Simulation summary

RhAsI in P3m1, sheet, 2 layers; PBE+D3(BJ); density of states within about 0.2 eV of the Fermi energy: 0.594 states/eV per atom
antifluorite K2PtCl6 in Fm-3m, (110) surface, 10.3 Å film; BLYP; ionization potential (IP): 6.48 eV
ordered Sc0.5In0.5N in P4/mmm, (110) facet, 4.5 Å thick film; PBEsol; surface energy γ: 1.03 J/m²
ordered HgS0.75Te0.25 in P-4m2; PBE; calculated HOMO-LUMO energy gap ΔEHL: 0.000 eV
CaZnBiF in P4/nmm; HSE06@PBE; calculated band gap: 0.61 eV
2H-AlP, (11-20) facet, 15.5 Å thick film; PBE; ⟨dNN⟩: 2.358 angstrom; slab thickness between the outermost nuclei: 13.94 angstrom; shortest interatomic distance: 2.310 angstrom
2H-SiC, (11-20) facet, H-capped slab of thickness 7.7 Å; HSE06@PBE; calculated band gap: 4.05 eV; vs measured: bulk SiC (2H, P63mc): band gap 3.3 eV (298 K, indirect, approximate)
TiSnSe4 in P-3m1, neutral Se vacancy (next to 3 Ti), 24-atom cell, from the pure elements; LDA; formation energy: 2.45 eV